- Pb2CdZnSe4 in Pm, at 0.5 GPa: DFT-HSE06 average volume per atom 31.4 Å³/atom